At the r2SCAN level, Hf9Ta7N24 in P2 shows a formation energy of -1.57 eV per atom. According to r2SCAN, Rb₂Na₃Lu₅O₁₀ in R3̄m has a formation energy of -3.00 eV per atom. At the r2SCAN+rVV10 level, Ca₃TeSeS in P6₃mc shows a formation energy of -2.21 eV per atom. According to r2SCAN+rVV10, Li₅IrPd₄In₆ in F4̄3m has a formation energy of -0.49 eV per atom. At the r2SCAN level, Hf₅C₃N₂ in R3̄m shows a formation energy of -1.50 eV per atom. At the r2SCAN+rVV10 level, Li4Sn in R-3m shows a formation energy of -0.38 eV per atom. According to r2SCAN, La5Si3 in P63/mcm has a formation energy of -0.65 eV per atom. At the r2SCAN level, Gd8Si4O19 in P1 shows a formation energy of -3.50 eV per atom. According to r2SCAN+rVV10, BeAlPSe in P3m1 has a formation energy of -0.79 eV per atom. According to r2SCAN, Hf8O15F2 in P-1 has a formation energy of -3.80 eV per atom. According to r2SCAN, RbBaCaH3S in P4/nmm has a formation energy of -1.04 eV per atom. According to r2SCAN0, Ba₂Y₂Si₂O₉ in P2₁/c has a formation energy of -3.50 eV per atom.